Calculated properties

At the rev-vdW-DF2//r2SCAN+rVV10 level, the reaction HfCl4 → HfCl4* (between the inhibitors) at a full inhibitor layer of (dimethylamino)dimethyl(octyl)silane (bound by SiMe2(nOct)(NMe2) → SiC12H28N* + ½ H2; 1.9 per nm²), less one molecule per cell, on bare Ru(0001) slab (1.57 nm² supercell) (remark: not checked against measurements; the inhibitors move aside, over an unknown barrier; the reference layer relaxed to a lower form) shows a reaction energy to the adsorbed products, relative to the separated reactants of -2.61 eV.

At the transition-state theory on ωB97M-V//r2SCAN+rVV10 (no better than guessing on published processes) level, the initial uptake of HfCl4 with no inhibitor on Si0.5Ge0.5(100), with OH on each dimer's Si and H on its Ge, on alternate sides of the row versus amorphous SiO2 with 4.1 OH per nm² (p_precursor = 10 Pa) (remark: r2SCAN+rVV10 missed its lab check on sticking probabilities; first steps on ideal surfaces, not a film's selectivity; one patch of a glass that a learned potential made; the slab has a lower form; this approach missed its lab check on selectivity) shows a base-10 logarithm of the ratio of the uptake rate on hydroxylated SiGe to that on SiO2 at 150 °C of 0.0, a base-10 logarithm of the ratio of the uptake rate on hydroxylated SiGe to that on SiO2 at 250 °C of -0.2 and a base-10 logarithm of the ratio of the uptake rate on hydroxylated SiGe to that on SiO2 at 350 °C of -0.6.